First-principles data

Task: estimate the r²SCAN+rVV10 result for P4_2/mnm CrO2(110)/Fm-3m TiC(100).
Answer: W_sep 3.19 J/m², smallest cross-interface atomic separation 1.39 Å and ΔΦ (CrO2 relative to TiC) 1.47 eV

Q: What does r²SCAN+rVV10 give for Fm-3m ZrC(100)/P6_3mc PbI2(0001) [4H polytype] (remark: this method failed a lab check: work of separation)?
A: The W_sep is 0.320 J/m².

Task: estimate the r²SCAN+rVV10 result for Fm-3m LaTe(100)/P6_3/mmc MoSe2(0001) (remark: this method failed a lab check: work of separation).
Answer: W_sep 0.556 J/m²

Q: What does r²SCAN+rVV10 give for R-3 Mo3Te4(10-11) on Pmc21 AlInN2(010) [wurtzite (10-10)] (remark: this method failed a lab check: work of separation)?
A: The W_sep is 0.855 J/m².

Q: What does r²SCAN+rVV10 give for Cmce KO(010)/I4/mmm Ca4Sb2O(001)?
A: The W_sep is 1.02 J/m², the smallest cross-interface atomic separation is 2.24 Å and the interfacial dipole is -2.45 eV.

Q: What does r²SCAN+rVV10 give for Fm-3m NdN(100) on Fm-3m GeTe(100)?
A: The W_sep is 0.927 J/m², the smallest cross-interface atomic separation is 1.86 Å and the interfacial dipole is -1.40 eV.

Q: What does r²SCAN+rVV10 give for Pnnm NiSb2(010) on P63/mmc Ru(10-11)?
A: The W_sep is 2.79 J/m², the smallest cross-interface atomic separation is 2.52 Å and the ΔΦ (NiSb2 relative to Ru) is -0.281 eV.

Q: What does r²SCAN+rVV10 give for the Mo(110)–LiF(110) interface (remark: this method failed a lab check: a work of adhesion's change between two substrates)?
A: The W_sep is 0.710 J/m², the work of adhesion (capped at twice the metal surface energy) is 0.714 J/m² and the angle of contact is 142 °.

Task: estimate the r²SCAN+rVV10 result for Fm-3m CaO(100)/Pm-3m CsPbF3(100).
Answer: W_sep 0.792 J/m², smallest cross-interface atomic separation 2.30 Å and interfacial dipole -0.604 eV

Q: What does r²SCAN+rVV10 give for P42/mnm FeF2(101) on P42/mnm TiO2(101), fit 2?
A: The W_sep is 2.13 J/m², the smallest cross-interface atomic separation is 2.03 Å and the interfacial dipole is -0.182 eV.

Q: What does r²SCAN+rVV10 give for Fm-3m Al(100)/Fm-3m Pt(100), lattice match 3?
A: The W_sep is 6.35 J/m², the smallest cross-interface atomic separation is 2.56 Å and the ΔΦ (Al relative to Pt) is -1.48 eV.

Task: estimate the r²SCAN+rVV10 result for C2/c MgGeO3(11-1)/Pnma YCuS2(100).
Answer: W_sep 1.32 J/m², smallest cross-interface atomic separation 2.25 Å and interfacial dipole -0.528 eV

Q: What does r²SCAN+rVV10 give for I-42m Ag2ZnSnS4(103)/I4_1/amd HfSiO4(101)?
A: The W_sep is 1.20 J/m², the smallest cross-interface atomic separation is 2.10 Å and the interfacial dipole is 1.79 eV.

Task: estimate the r²SCAN+rVV10 result for P4/nmm CuMnAs(001)/Pm-3m NbO(100).
Answer: W_sep 3.29 J/m², smallest cross-interface atomic separation 2.33 Å and ΔΦ (CuMnAs relative to NbO) 1.31 eV

Q: What does r²SCAN+rVV10 give for Fddd TiSi2(111)/I4/mcm BaTe2(100) (remark: this method failed a lab check: work of separation)?
A: The W_sep is 0.751 J/m².

Task: estimate the r²SCAN+rVV10 result for Pmmn RuB2(100)/Fm-3m Au(110), lattice match 3.
Answer: W_sep 2.63 J/m², smallest cross-interface atomic separation 2.12 Å and ΔΦ (RuB2 relative to Au) 0.0931 eV

Q: What does r²SCAN+rVV10 give for the Pd(111)–corundum-structured Al2O3(11−20) interface (remark: this method failed a lab check: a work of adhesion's change between two substrates)?
A: The W_sep is 1.23 J/m², the work of adhesion (capped at twice the metal surface energy) is 1.23 J/m² and the angle of contact is 111 °.
Measurements on Pd on Al2O3 (α) find a work of adhesion of 1.52 J/m² ((0001) face, liquid metal, in vacuum, sessile drop contact angle).

Task: estimate the r²SCAN+rVV10 result for Pm-3m BaSnO3(100)/I4/mmm Ba3In2O6(001).
Answer: W_sep 3.01 J/m², smallest cross-interface atomic separation 2.02 Å and interfacial dipole 1.12 eV

Task: estimate the r²SCAN+rVV10 result for R-3m CaCN2(01-12) on Ima2 Ca2Al2O5(010).
Answer: W_sep 1.40 J/m², smallest cross-interface atomic separation 1.92 Å and interfacial dipole -0.829 eV

Task: estimate the r²SCAN+rVV10 result for P63/mmc Mg(0001) on Fd-3m Ge(110), fit 4 (remark: this method failed a lab check: work of separation).
Answer: W_sep 1.58 J/m²

Q: What does r²SCAN+rVV10 give for Pm-3m Ti3AlN(110)/P2/c ZnWO4(110) (remark: this method failed a lab check: work of separation)?
A: The W_sep is 3.54 J/m².

Task: estimate the r²SCAN+rVV10 result for Pnma Zr3N4(101)/P4_2/mnm SnO2(100).
Answer: W_sep 1.93 J/m², smallest cross-interface atomic separation 2.00 Å and interfacial dipole -1.23 eV

Q: What does r²SCAN+rVV10 give for Pm-3m ScAl3(100) on C2/m As2Te3(100) (remark: this method failed a lab check: work of separation)?
A: The W_sep is 1.28 J/m².

Task: estimate the r²SCAN+rVV10 result for Pm-3m FeCo(110)/P6_3/mmc PtSb(10-10).
Answer: W_sep 2.51 J/m², smallest cross-interface atomic separation 2.46 Å and ΔΦ (FeCo relative to PtSb) 0.359 eV